{"compound": "NiSi2 (110) [Fm-3m] grown on CaBr2 (110) [Pnnm]", "method": "r2SCAN+rVV10", "remark": "this method failed a lab check: work of separation", "work per unit area to separate the interface into two free surfaces [J/m2]": 0.222}
{"compound": "GaF3 (10-14) [R-3c] grown on Ge (110) [Fd-3m]", "method": "r2SCAN+rVV10", "work per unit area to separate the interface into two free surfaces [J/m2]": 1.02, "closest atomic contact across the interface [Å]": 1.95, "dipole potential step across the interface [eV]": 2.63}
{"compound": "Al (111) [Fm-3m] grown on Bi2Se3O10 (110) [C2/c]", "method": "r2SCAN+rVV10", "remark": "this method failed a lab check: work of separation", "work per unit area to separate the interface into two free surfaces [J/m2]": 2.55}
{"compound": "SiC (110) [F-43m] grown on SnTe (110) [Fm-3m], fit 2", "method": "r2SCAN+rVV10", "work per unit area to separate the interface into two free surfaces [J/m2]": 1.70, "closest atomic contact across the interface [Å]": 2.45, "dipole potential step across the interface [eV]": 0.522}
{"compound": "AcH2 (111) [Fm-3m] grown on Th (111) [Fm-3m]", "method": "r2SCAN+rVV10", "work per unit area to separate the interface into two free surfaces [J/m2]": 1.35, "closest atomic contact across the interface [Å]": 2.48, "Φ(AcH2) − Φ(Th) [eV]": -1.22}
{"compound": "Fm-3m ThSe(100) on P63mc CdSe(10-10)", "method": "r2SCAN+rVV10", "remark": "this method failed a lab check: work of separation", "work per unit area to separate the interface into two free surfaces [J/m2]": 0.901}
{"compound": "YH2 (111) [Fm-3m] grown on YPo (100) [Fm-3m]", "method": "r2SCAN+rVV10", "work per unit area to separate the interface into two free surfaces [J/m2]": 0.809, "closest atomic contact across the interface [Å]": 2.21, "Φ(YH2) − Φ(YPo) [eV]": -0.457}
{"compound": "Fm-3m Rh(100) on Pnma TiSi(210), fit 4", "method": "r2SCAN+rVV10", "work per unit area to separate the interface into two free surfaces [J/m2]": 4.90, "closest atomic contact across the interface [Å]": 2.19, "Φ(Rh) − Φ(TiSi) [eV]": 0.693}
{"compound": "Ag3Sn (100) [Pmmn] grown on CaNb2O4 (010) [Pbcm]", "method": "r2SCAN+rVV10", "remark": "this method failed a lab check: work of separation", "work per unit area to separate the interface into two free surfaces [J/m2]": 1.05}
{"compound": "CoSi (100) [P213] grown on IrO2 (110) [P42/mnm]", "method": "r2SCAN+rVV10", "work per unit area to separate the interface into two free surfaces [J/m2]": 2.71, "closest atomic contact across the interface [Å]": 1.67, "Φ(CoSi) − Φ(IrO2) [eV]": -1.42}
{"compound": "Rh (111) [Fm-3m] grown on SrPd2 (111) [Fd-3m]", "method": "r2SCAN+rVV10", "work per unit area to separate the interface into two free surfaces [J/m2]": 2.68, "closest atomic contact across the interface [Å]": 2.69, "Φ(Rh) − Φ(SrPd2) [eV]": 2.24}
{"compound": "Ag (111) [Fm-3m] grown on Ti2GaC (0001) [P63/mmc]", "method": "r2SCAN+rVV10", "work per unit area to separate the interface into two free surfaces [J/m2]": 3.28, "closest atomic contact across the interface [Å]": 2.61, "Φ(Ag) − Φ(Ti2GaC) [eV]": -0.393}
{"compound": "Ba4Sb2O (001) [I4/mmm] grown on InAs (100) [F-43m]", "method": "r2SCAN+rVV10", "work per unit area to separate the interface into two free surfaces [J/m2]": 0.830, "closest atomic contact across the interface [Å]": 2.80, "dipole potential step across the interface [eV]": -0.982}
{"compound": "Cr (100) [Im-3m] grown on Ag2SiS3 (001) [P21/c]", "method": "r2SCAN+rVV10", "remark": "this method failed a lab check: work of separation", "work per unit area to separate the interface into two free surfaces [J/m2]": 1.74}
{"compound": "Mn2Au (001) [I4/mmm] grown on Ag3AsS4 (110) [Pmn21]", "method": "r2SCAN+rVV10", "remark": "this method failed a lab check: work of separation", "work per unit area to separate the interface into two free surfaces [J/m2]": 2.78}
{"compound": "TiGa3 (101) [I4/mmm] grown on MoO2 (101) [P42/mnm], fit 2", "method": "r2SCAN+rVV10", "work per unit area to separate the interface into two free surfaces [J/m2]": 2.77, "closest atomic contact across the interface [Å]": 1.92}
{"compound": "R-3m RbNdS2(10-14) on P-4m2 HgCdTe2(112) [zincblende (110)]", "method": "r2SCAN+rVV10", "work per unit area to separate the interface into two free surfaces [J/m2]": 0.382, "closest atomic contact across the interface [Å]": 2.59, "dipole potential step across the interface [eV]": -1.05}
{"compound": "Fm-3m SrF2(111) on R-3m MgB9N(10-11)", "method": "r2SCAN+rVV10", "work per unit area to separate the interface into two free surfaces [J/m2]": 1.29, "closest atomic contact across the interface [Å]": 1.42, "dipole potential step across the interface [eV]": -1.41}
{"compound": "Cu (111) [Fm-3m] grown on ScAl3N4 (010) [Cm] [wurtzite (11-20)]", "method": "r2SCAN+rVV10", "remark": "this method failed a lab check: work of separation", "work per unit area to separate the interface into two free surfaces [J/m2]": 1.62}
{"compound": "Au(111) on BaF2(110) (fluorite structure)", "method": "r2SCAN+rVV10", "remark": "this method failed a lab check: a work of adhesion's change between two substrates", "reversible work per unit area to separate the interface into two free surfaces [J/m2]": 0.400, "interfacial work of adhesion (bounded above by 2γ of the metal) [J/m2]": 0.397, "equilibrium wetting angle θ_eq [°]": 133}
{"compound": "BaMg2P2 (10-11) [P-3m1] grown on CuInS2 (103) [I-42d]", "method": "r2SCAN+rVV10", "work per unit area to separate the interface into two free surfaces [J/m2]": 0.982, "closest atomic contact across the interface [Å]": 2.23, "dipole potential step across the interface [eV]": -2.79}
{"compound": "Li (100) [Im-3m] grown on Al (100) [Fm-3m]", "method": "r2SCAN+rVV10", "work per unit area to separate the interface into two free surfaces [J/m2]": 1.77, "closest atomic contact across the interface [Å]": 2.78, "Φ(Li) − Φ(Al) [eV]": -1.33}
{"compound": "P-3m1 Ge2Sb2Te5(0001) on F-43m GaSb(111)A", "method": "r2SCAN+rVV10", "work per unit area to separate the interface into two free surfaces [J/m2]": 0.466, "closest atomic contact across the interface [Å]": 2.87, "dipole potential step across the interface [eV]": 0.207}
{"compound": "YMg (100) [Pm-3m] grown on ZrO2 (100) [P42/nmc]", "method": "r2SCAN+rVV10", "remark": "this method failed a lab check: work of separation", "work per unit area to separate the interface into two free surfaces [J/m2]": 1.81}
{"compound": "P-62m Pd2Ge(10-10) on P63/mmc Ru(0001)", "method": "r2SCAN+rVV10", "work per unit area to separate the interface into two free surfaces [J/m2]": 3.52, "closest atomic contact across the interface [Å]": 2.46, "Φ(Pd2Ge) − Φ(Ru) [eV]": -0.444}
{"compound": "GeSb2Te4 (0001) [R-3m] grown on In2Ge2O7 (010) [C2/m]", "method": "r2SCAN+rVV10", "work per unit area to separate the interface into two free surfaces [J/m2]": 0.516, "closest atomic contact across the interface [Å]": 2.89, "dipole potential step across the interface [eV]": -0.778}
{"compound": "MoP2 (010) [Cmc21] grown on Pt2Si (101) [I4/mmm]", "method": "r2SCAN+rVV10", "work per unit area to separate the interface into two free surfaces [J/m2]": 1.77, "closest atomic contact across the interface [Å]": 2.24, "Φ(MoP2) − Φ(Pt2Si) [eV]": -0.122}
{"compound": "GaP (110) [F-43m] grown on BaMg2P2 (0001) [P-3m1]", "method": "r2SCAN+rVV10", "work per unit area to separate the interface into two free surfaces [J/m2]": 0.846, "closest atomic contact across the interface [Å]": 2.44, "dipole potential step across the interface [eV]": 1.66}
{"compound": "Rh (111) [Fm-3m] grown on ZrTe2 (0001) [P-3m1]", "method": "r2SCAN+rVV10", "work per unit area to separate the interface into two free surfaces [J/m2]": 1.54, "closest atomic contact across the interface [Å]": 2.54, "Φ(Rh) − Φ(ZrTe2) [eV]": 0.237}
{"compound": "LuMg (100) [Pm-3m] grown on Au (100) [Fm-3m], fit 4", "method": "r2SCAN+rVV10", "work per unit area to separate the interface into two free surfaces [J/m2]": 4.45, "closest atomic contact across the interface [Å]": 2.76, "Φ(LuMg) − Φ(Au) [eV]": -1.86}
{"compound": "Ar (110) [Fm-3m] grown on GaN (11-20) [P63mc]", "method": "r2SCAN+rVV10", "work per unit area to separate the interface into two free surfaces [J/m2]": 0.131, "closest atomic contact across the interface [Å]": 3.06, "dipole potential step across the interface [eV]": -0.634}
{"compound": "Cu (110) [Fm-3m] grown on BP (110) [F-43m]", "method": "r2SCAN+rVV10", "remark": "this method failed a lab check: work of separation", "work per unit area to separate the interface into two free surfaces [J/m2]": 2.35}